Calculated properties

At the r2SCAN level, the (0001) surface of TaNi15Si24 [P3m1] (no spin) shows a surface energy γ of 1.68 J/m2.

At the r2SCAN level, Y₃Fe₂Ge₇ [Cmmm, #65] shows a ρ_calc of 6.62 g/cm³, a decomposition energy ΔE_d (compound minus competing phases) of 60 meV per atom, a cohesive energy (E_coh) of 4.55 eV per atom and a total DOS at the Fermi energy of 0.49 per eV per atom.

According to r2SCAN, a dilute In impurity in Ir₃Si₂ [P3̄m1, #164] has a ΔH_sol(In) of 1.28 eV, an enthalpy of solution of In at saturation of 1.70 eV and a ΔV_rel(In) of 10.0 Å³.

At the r2SCAN level, Mg₃Rh₄B₂ [P2/m, #10] shows a heat of formation of -0.56 eV per atom.

According to r2SCAN, the (130) surface plane of strontium aluminate [Cmcm, #63] has an ionization energy of 4.61 eV.

According to a hydrogen-like model (on r2SCAN's band mass), a Znᵢ center in BaSrO₂ [R3̄m, #166] (remark: a hydrogen-like estimate) has an E_C − E_D (DD-RSH-CAM) of 0.01 eV and a DD-RSH-CAM depth of the defect's deepest level from the nearer band edge of 0.03 eV.

At the HSE06 level, La11LuIn20O48 [F222] shows a computed E_gap of 3.64 eV.

According to r2SCAN, the (114) surface plane of Ta₂VB₄ [Immm, #71] has a WF of 4.01 eV.

According to r2SCAN, the (211) surface plane of Sc₂RuRh [Fm3̄m, #225] has a surface energy γ of 2.19 J/m2.

According to r2SCAN, a V_Sr⁰ center in SrAg₃Sb₂ [P3̄m1, #164] has a total magnetic moment difference (cell with one vacancy minus perfect cell) of 0.00 Bohr magnetons.

At the r2SCAN level, vanadium tetrafluoride [P2₁/c, #14] shows a net magnetization of 0.00 Bohr magnetons per atom.

At the r2SCAN level, MoCrC [P2₁/c, #14] (no spin) shows an atomic volume of 11.1 Å³/atom.

At the r2SCAN level, chalcopyrite BeSiAs2 [I-42d] (temperature: 1000, phases: crystal) shows a DFT-MD volume of the crystalline solid at 1000 K of 19.42 Å³/atom.

At the r2SCAN level, V₃GeN [Cmcm, #63] shows a net magnetization of 0.00 Bohr magnetons per atom.

At the r2SCAN+rVV10 level, the (021) surface plane of Zr₃S [Cmcm, #63] shows a surface energy γ of 1.74 J/m2.

According to r2SCAN, LiZnPS4 [I-4] has a B_0 of 34 GPa.